DFT results

HSE06 run on CoNi5 (P4/mmm), (110) surface, 6.9 Å film (remark: doubtful: it includes the strain energy of another functional's geometry) finished: surface energy σ = 1.40 J m⁻²